Computed values

At the PET-OMat-S (machine-learned potential) level, monoclinic Ir$_{2}$Tl$_{5}$ (C2/c) shows a lowest optical-branch frequency at the BZ center (negative for an imaginary mode) of 25.61 cm^-1.

At the vdW-DF2 level, CoTeBr (P3m1) shows a lowest optical-branch frequency at the BZ center (negative for an imaginary mode) of 87.36 cm^-1.

At the rVV10 level, monoclinic C$_{20}$H$_{12}$N$_{4}$S$_{4}$ (C2/c) (under an applied pressure of 3 GPa) shows a lowest optical-branch frequency at the BZ center (negative for an imaginary mode) of 36.60 cm^-1.

At the PET-MAD-S 1.6 (machine-learned potential) level, tetragonal CuGa$_{2}$AsSe$_{2}$ (I$\bar{4}$m2) shows a lowest optical-branch frequency at the BZ center (negative for an imaginary mode) of 61.81 cm^-1.

At the SG4 level, tetragonal Ba$_{2}$TeSe$_{2}$ (I4/mmm) shows a lowest optical-branch frequency at the BZ center (negative for an imaginary mode) of 23.64 cm^-1, a strong-absorption edge at α = 10 × 10⁴ cm⁻¹ of 2.071 eV, a R at 589 nm of 34.22 %, an index of refraction at 589 nm of 3.747, an extinction coefficient κ (λ = 589 nm) of 0.498 and an index of refraction at 193 nm of 1.538.

At the PET-MAD-S 1.6 (machine-learned potential) level, monoclinic Ba$_{2}$Ca$_{2}$Cu$_{4}$BiSb$_{3}$ (Cm) shows a lowest optical-branch frequency at the BZ center (negative for an imaginary mode) of 57.81 cm^-1.

According to PET-OMAD-S (machine-learned potential), KNaBa2Br6 (R3) has a lowest optical-branch frequency at the BZ center (negative for an imaginary mode) of 38.78 cm^-1.

At the DFT-PBEsol level, rhombohedral ZnSnSe$_{3}$ (R$\bar{3}$) shows a lowest optical-branch frequency at the BZ center (negative for an imaginary mode) of 47.44 cm^-1.